First-principles data

| formula | symmetry | theory | surface energy γ of the lowest-energy face in its most stable termination [J/m^2] |
|---|---|---|---|
| CsSc$_{3}$Sb$_{2}$Te$_{2}$ | R$\bar{3}$m, no. 166 | r2SCAN+rVV10 | 0.48 |